HSE06@PBE run on Mg2InGa3O8 (R-3m, rhombohedral), biaxial ε∥ = +1.6%, (0001) plane finished: theoretical lowest direct band-gap energy E_dir = 4.125 eV